First-principles data

| formula | case | theory | result |
|---|---|---|---|
| homogeneous gas reaction CrO2Cl2 + SiCl3 → CrO2Cl + SiCl4 (abstraction route) | - | ωB97X-D3(BJ) | d(Cr-Cl) for the reacting bond of reactant 1 2.11 Å; Mayer bond order of the reacting Cr-Cl bond in the first reactant 1.05; Hirshfeld stockholder charge of the first reactant's chromium atom 0.70 e |
| the transition state of the gas-phase ligand exchange CrO2Cl2 + SiH2I2 → CrO2ClI + SiH2ClI | singlet path | ωB97X-D3(BJ) | Cr···Cl separation in the bond undergoing cleavage 2.42 Å; breaking-bond Cr-Cl MBO 0.60; Si···I separation in the bond undergoing cleavage 2.69 Å; breaking-bond Si-I MBO 0.64; r(Cr–I) for the bond being formed 2.63 Å; Cr–I Mayer bond order (forming bond) 0.83 |